Computed values

amorphous InGaZnO_x (In/Ga/Zn molar ratio 1/3/2), Ga atom (bonded to 4 O; 3.63 Å from the defect) at interstitial H (charge +1; as a hydroxyl; nearest metals Ga at 2.3 Å, Zn at 2.4 Å, Ga at 3.3 Å, Zn at 3.3 Å and Zn at 3.4 Å) by r²SCAN (remark: not checked against measurements; a learned potential made the glass; without the cell's charged background, about 0.2 eV higher per unit of positive charge; with the core hole its sign may differ) => initial-state Ga 1s binding-energy shift (relative to its element's mean in the defect-free film) -0.10 eV, initial-state Ga 1s binding-energy shift (relative to the same atom without the defect) 0.00 eV
gas-phase atomization of TiCl to Ti + Cl by CCSD(T)//ωB97X-D3(BJ) (remark: not checked against measurements; a ground state's spin is unsure) => bond dissociation energy at 0 K 4.23 eV
Pca2₁ Hf0.5Zr0.5O2 with 18.8% Y on cation sites, compensated by vacancies on 4.69% of O sites, zero external stress, one Hf13Zr13Y6O61 SQS supercell, one domain, index 1 for the long axis and 3 for the polar axis, pointing along P relative to fluorite by r2SCAN+rVV10 (remark: not checked against measurements; the polar phase is strongly distorted; a more distorted form of the stress-free polar phase is lower) => elastic constant C11 344 GPa, elastic constant C22 381 GPa, elastic constant C33 369 GPa, elastic constant C23 127 GPa, elastic constant C13 107 GPa, elastic constant C12 137 GPa
SiH2F(ads) → SiH2(ads) + F(ads) on Si-terminated PtSi(011) (axes b < a < c) by optB88-vdW//rev-vdW-DF2 (remark: the same calculation in rev-vdW-DF2 missed its lab check) => activation barrier from the adsorbed reactant 0.60 eV
alpha-quartz SiO2, point defect Si_i, ground-state structure at each charge state q by r²SCAN (remark: a doubtful state; depends on the cell's size; not checked against measurements) => pressure coefficient of the transition level's height above the valence band (+4/+2) 57 meV/GPa, pressure coefficient of the transition level's depth below the conduction band (+4/+2) 36 meV/GPa
cyclo[C(C(CH)(CH3))CHCHC(CH3)CHCH](ads) + O(ads) → cyclo[C(C(CH)(CH3))CHCHC(CH2)CHCH](ads) + OH(ads) on Ru(10-11) by harmonic transition-state theory on optB88-vdW//rev-vdW-DF2 (remark: the same calculation in rev-vdW-DF2 missed its lab check on barriers) => log10 of the forward rate constant in s⁻¹ (200 °C, per site at unit coverages) 0.9, log10 of the forward rate constant in s⁻¹ (300 °C, per site at unit coverages) 2.9, log10 of the forward rate constant in s⁻¹ (400 °C, per site at unit coverages) 4.4, log10 of the backward rate constant in s⁻¹ (300 °C, per site at unit coverages) 4.0
I loss from TaNI2* to give TaNI* and I* on the N-terminated (10-11) facet of epsilon-TaN by harmonic transition-state theory on RPBE//rev-vdW-DF2 (remark: an earlier saddle may be higher) => log10 of the forward rate constant in s⁻¹ (200 °C) 10.0, log10 of the forward rate constant in s⁻¹ (300 °C) 10.4, log10 of the forward rate constant in s⁻¹ (400 °C) 10.6, log10 of the backward rate constant in s⁻¹ (300 °C, per site at unit coverages) 9.2
gas-phase reaction In(SiH3)3 → In(SiH3)2 + SiH3 by a collision-limit estimate on PBE0-D3(BJ) (remark: not checked against measurements) => log10 of an upper bound on the high-pressure rate constant in s⁻¹ (200 °C) -8.7, log10 of an upper bound on the high-pressure rate constant in s⁻¹ (300 °C) -4.0, log10 of an upper bound on the high-pressure rate constant in s⁻¹ (400 °C) -0.6
Ni monomer on Cu(111), no reaction with the surface by RPBE (remark: the same calculation in r2SCAN+rVV10 missed its lab check) => binding energy against the free atom (positive if bound) 2.58 eV
Co(0001), with a full layer of H in fcc hollows, aniline adsorbed, 0.84 nm² cell, gas at 10 Pa by transition-state theory on rev-vdW-DF2//r2SCAN+rVV10 (remark: not checked against measurements) => log10 of the equilibrium fractional coverage by the intact molecule, ignoring reactions (250 °C) -7.2
gas-phase dissociative electron attachment e⁻ + SiCl2(NHMe2) → SiCl2⁻ + HNMe2 by r2SCAN-D4//ωB97X-D3(BJ) (remark: not checked against measurements) => thermochemical threshold energy at 0 K -0.12 eV
F2(ads) on Si0.5Ge0.5(100)-(2×1)-H, with two H per dimer, one on each atom, coverage 0.82 per nm², reacted: split into 2 × F (on Si), 1 F-F bond opened by r2SCAN+rVV10 (remark: not checked against measurements; one random arrangement of the alloy) => reactive adsorption energy from the gas (negative if exothermic) -8.16 eV
HI* + O* → OH* + I* on Mo(110) by optB88-vdW//rev-vdW-DF2 (remark: not checked against measurements) => reaction energy (each species adsorbed separately) -1.32 eV
van der Waals stack of 3 H-phase MoTe2 sheets in the order AbA, CaC, AbA, anions in capital letters, lowest plane first, gate-doped equally from both sides, carrier distribution at 300 K, atoms not allowed to move by rev-vdW-DF2 (remark: not checked against measurements; rough if the carriers fill a light pocket) => Fermi level minus the valence band maximum with 3×10¹³ holes per cm² 12 meV, Fermi level minus the valence band maximum with 1×10¹³ holes per cm² 36 meV, Fermi level minus the valence band maximum with 0.3×10¹³ holes per cm² 66 meV, Fermi level minus the conduction band minimum with 0.3×10¹³ electrons per cm² -77 meV, Fermi level minus the conduction band minimum with 1×10¹³ electrons per cm² -44 meV, Fermi level minus the conduction band minimum with 3×10¹³ electrons per cm² -9 meV
uncovered (110) surface of TiO2 in the rutile structure, reaction Ti* + Hacac(g) → Ti(acac)* + H* (on O) at a top Ti atom (originally bonded to 5 O), surface area of 1.15 nm² per cell by rev-vdW-DF2//r2SCAN+rVV10 (remark: not checked against measurements; sensitive to the slab's thickness) => reaction energy of the ligand's uptake -1.86 eV
HBr adsorbed on Si-terminated Mo5Si3(110) by r2SCAN+rVV10//rev-vdW-DF2 (remark: the same calculation in rev-vdW-DF2 missed its lab check) => adsorption energy (negative if bound) -0.31 eV
rhombohedral ZnInGaO4 (R3m), point defect Hf_Ga, modeled as ordered, 1 x 10^20 defects per cm^3 of charge +1, ignoring phonon scattering by free carriers, mean over all directions by PBEsol (partly with r2SCAN force constants) + T-matrix and Boltzmann transport (remark: the same calculation in r2SCAN missed its lab check on dopants that give free carriers; the real, disordered material conducts heat much less well) => lattice thermal conductivity at 300 K (with only the defect's mass change) 20.4 W/(m K)
adsorbed cyclo[C(CH2CH3)CH2CH2CH2CH2] on the Ni-terminated δ-Ni2Si(100) surface (axes b < a < c) by rev-vdW-DF2 => shortest bond from adsorbate C to surface Ni 2.01 Å, shortest bond from adsorbate H to surface Ni 1.69 Å, longest C-C bond length within the adsorbate 1.54 Å, C-H bond length within the adsorbate 1.23 Å
complex of Ta(C2H5)Cl4 with Zn(C2H5)Cl formed when TaCl5 and Zn(C2H5)2 exchange ligands in the gas phase, S = 0 by ωB97X-D3(BJ) => Ta-Cl distance (bond that the reaction breaks) 2.49 Å, Ta-Cl Mayer bond order (bond that the reaction breaks) 0.69, Zn-C distance (bond that the reaction breaks) 4.44 Å, Zn-C Mayer bond order (bond that the reaction breaks) 0.00, Ta-C distance (bond that the reaction forms) 2.13 Å, Ta-C Mayer bond order (bond that the reaction forms) 1.10
cubic CoSi2 (Fm-3m), self-supporting film (orientation (100), thickness 0.71 nm), 5 atomic layers thick, Si-terminated top and bottom, top side covered with 7.1 ordered H adatoms per nm², current in the [001] direction at 300 K by r²SCAN (remark: not checked against measurements) => ballistic conductance per width (Fermi level shifted by -0.2 eV) 7.38 G₀/nm, ballistic conductance per width (Fermi level shifted by -0.1 eV) 6.73 G₀/nm, ballistic conductance per width (Fermi level shifted by +0.1 eV) 6.69 G₀/nm, ballistic conductance per width (Fermi level shifted by +0.2 eV) 6.86 G₀/nm
Pmn21-HfO2 (polar orthorhombic) as a freestanding (100) slab 5 cation layers thick, indexed with a = 3.4 Å, b = 5.1 Å, c = 3.8 Å, no adsorbates by HSE06 on r2SCAN+rVV10 geometries (remark: not checked against measurements) => surface energy (mean of both faces) 1.9 J/m2, energy relative to the bulk monoclinic (P21/c) phase 1051.3 meV per cation, energy of the crystal that it was cut from relative to the bulk monoclinic (P21/c) phase 135.6 meV per cation, magnitude of the difference between its faces' vacuum levels 0.00 eV
tetragonal LaRu2As2 (I4/mmm), relaxed using the r2SCAN functional by LAK => mean Fermi velocity 5.65 ×10⁵ m/s
vacuum-separated Hf0.5Zr0.5O2 (101) slab containing 8 cation planes and constructed from the non-centrosymmetric orthorhombic structure (space group Pca2_1), polar axis along c, alternating Hf and Zr planes, 1 OH⁻ adsorbed on the positive surface and 1 H⁺ on the negative surface per 37 Å² cell by LDA on r2SCAN+rVV10 geometries (remark: not checked against measurements; sensitive to the arrangement of H) => vacuum level at the polarization's positive face minus that at its negative face 0.07 eV
reaction AgCl(PH3)(g) + e⁻ → Ag(PH3)⁻(g, weakly bound fragment complex) + Cl(g) by r2SCAN-D4//ωB97X-D3(BJ) (remark: not checked against measurements) => thermochemical threshold energy at 0 K 3.27 eV
beta-Si3N4 (P63/m), Ag on Si's site, net spin 4 μB at charge +1 and 3 μB at charge 0 by DD-r2SCAN (remark: the spin is unsure; from an extrapolated curve; such barriers missed their lab check, and real ones can be far lower) => classical capture barrier from the configuration-coordinate curves (hole capture at charge 0) 0.02 eV
tetragonal ordered Ge0.25Si0.75 (P-4m2), point defect Ta_i, ordered alloy, under the most favorable growth conditions for the defect, Δμ_Ta = -1.38 eV relative to the elemental phase by r2SCAN with HSE06 band edges (remark: a lower state may be missing; the defect may not keep this charge in a larger cell; not checked against measurements) => formation energy with Fermi level at valence band top (charge -2) 7.21 eV
reaction Rh(CH2CHCHCH2)(Cp)* → Rh(cyclo[CCHCHCHCH])(CH2CHCHCH2)* + H* on Rh(111) by r2SCAN+rVV10//rev-vdW-DF2 (remark: this method puts whole depositions too far uphill; the slab's lower magnetic state isn't used) => reaction energy (each species adsorbed separately) -1.03 eV
the transition state of the gas-phase silylation WF6 + SiH2Cl2 → W(SiHCl2)F5 + HF, singlet path by ωB97X-D3(BJ) => magnitude of the imaginary frequency 1212 cm-1, W-H distance (additional bond between the two reactants) 1.91 Å, W-H Mayer bond order (additional bond between the two reactants) 0.27, F-Si distance (additional bond between the two reactants) 1.84 Å, F-Si Mayer bond order (additional bond between the two reactants) 0.56, total Hirshfeld charge on the first reactant's atoms -0.08 e
initially bare Ag(100), after adsorbing 6.0 Cl per nm², 1.33 nm² cell by r2SCAN+rVV10 (remark: from a provisional projection) => mean ICOHP of the intact back bonds to Ag before the modification (surface Ag bonded to 2 Cl of the added atoms) -0.65 eV, mean ICOHP of the intact back bonds to Ag after the modification (surface Ag bonded to 2 Cl of the added atoms) -0.58 eV
ZrF4(s) (C2/c), etch reaction ZrF4(s) + 2 HCl(g) → ZrF2Cl2(g) + 2 HF(g) by RPBE//r2SCAN+rVV10 (remark: only r2SCAN+rVV10 has a lab check's verdict) => overall reaction energy per atom removed 0.85 eV
Cl_ad on the Hf/N-terminated (100) facet of HfN by r2SCAN+rVV10//rev-vdW-DF2 (remark: the same calculation in rev-vdW-DF2 missed its lab check on binding energies; the program warned about an electronic state) => harmonic free energy of adsorption at 10 Pa (200 °C) -4.11 eV, harmonic free energy of adsorption at 10 Pa (300 °C) -3.91 eV, harmonic free energy of adsorption at 10 Pa (400 °C) -3.71 eV
the aqueous oxidation of the Ga-P bond of Ga(OH)2(H2O)-PH2 (a cluster model of GaP) by Br2, 3 further explicit waters, etchant at 1 mol/L, multistep oxidation by r2SCAN-D4/SMD//B3LYP-D4 (remark: this method missed its lab check; in ωB97M-V/SMD it lies below a neighboring minimum, so is no barrier from that side; the vibrations don't confirm a saddle; includes the metal's uptake of water; the metal may hold too few waters) => Gibbs energy of the third transition state relative to the separated reactants (Ga-Br forms and P-Br breaks, 25 °C) -171.3 kJ/mol